First-principles data

K₄IBrCl₂F₄ (#38), under biaxial strain of -3% in the (001) plane / ωB97X / theoretical band gap: 8.26 eV
ordered Cd₀.₇₅Hg₀.₂₅SbAs (#160), under biaxial strain of +1.5% in the (0001) plane / AM05 / density of states within about 0.4 eV of the Fermi level: 0.391 states/eV per atom / mean in-plane stress, positive in tension: 1.132 GPa